| Crystal | Functional | Remark | Al–I bond length in the adsorbate [Å] |
|---|---|---|---|
| Al(CH3CH(CH2)CH3)3I surface species on the (Al,Sc)-terminated Al3Sc(111) facet | rev-vdW-DF2 | an adsorbate has partly split | 3.08 |